Calculated properties

crystal & symmetry & case & theory & remark & result \\
\hline
SrHfCu4Al2 & P-6m2 & neutral vacancy on the Sr sublattice, 32 atoms/cell & DFT-r2SCAN & - & average DOS within approximately ±0.4 eV of the Fermi level 0.441 states/eV per atom \\
zinc telluride & P6422 & Pd atom occupying a Zn lattice site, 1-in-12 replacement & DFT-r2SCAN & - & unit-cell parameter a 4.281 Å; length of lattice vector c 9.681 Å; ⟨d_NN⟩ (dopant site, 4-fold coordination) 2.682 Å; per-atom volume change ΔV/V_0 -0.772 % \\
BeNa2SiSe4 & I-4 & - & DD-RSH-CAM & - & calculated E_gap 4.1 eV \\
Ru3Pt2Ni & Cm & (010)-oriented surface, 4.1 Å thick & DFT-HSE06 & - & average DOS within approximately ±0.2 eV of the Fermi level 0.438 states/eV per atom; spin polarisation in the vicinity of the Fermi level 16.91 %; max. atomic spin moment m_s 1.393 μ_B \\
Hf4ZrCN4 & I4mm & - & r2SCAN+D3(BJ)-ATM & doubtful & average DOS within approximately ±0.4 eV of the Fermi level 0.253 states/eV per atom \\
AuInBi & P3m1 & (11-20)-oriented surface, 4.7 Å thick & DFT-PBEsol & - & electron work function 4.0 eV \\
K2Rb3AuO2Te & Pmm2 & - & MACE-MPA-0 (machine-learned potential) & - & V/N 33 Å3/atom \\
Mo4S5SeTe2 & Pm & - & HISS & - & calculated widest gap in the density of states around E_F 1.097 eV; calculated electronic gap between occupied and empty levels 1.097 eV \\
CsSr2O6I & R3 & - & DFT-r2SCAN & - & V/N 18 Å3/atom \\
GdPt2In & P63/mmc & (10-10)-oriented surface, 3.9 Å thick & DFT-HSE06 & - & average DOS within approximately ±0.2 eV of the Fermi level 0.476 states/eV per atom; max. atomic spin moment m_s 7.102 μ_B \\
NaCl-type manganese mononitride & - & Bi atom occupying a Mn lattice site, 1-in-16 replacement & DFT-PBEsol & not the ground state & average DOS within approximately ±0.4 eV of the Fermi level 0.605 states/eV per atom; spin polarisation in the vicinity of the Fermi level -3.60 %; max. atomic spin moment m_s 2.617 μ_B \\
Zr3SSe5 & Cm & - & rev-vdW-DF2 & - & V/N 25 Å3/atom \\
Cd6STe5 & P3m1 & - & DFT-r2SCAN & - & unit-cell parameter a 4.558 Å; length of lattice vector c 22.36 Å \\
Cu3Au-type Pd3Sn & - & Mn atom occupying a Sn lattice site, 1-in-8 replacement & DFT-r2SCAN & - & unit-cell parameter a 3.991 Å; ⟨d_NN⟩ (dopant site, 12-fold coordination) 2.805 Å; per-atom volume change ΔV/V_0 -0.811 % \\
AgBi2F8 & C2/m & (110)-oriented surface, 7.0 Å thick & DFT-HSE06 & - & electron work function 7.0 eV \\
K2H2VOF5 & C2/c & Pb atom occupying a vanadium lattice site, 1-in-4 replacement & HSE12s & - & calculated electronic gap between occupied and empty levels 2.591 eV; total spin moment per cell 5 μ_B; max. atomic spin moment m_s 1.650 μ_B \\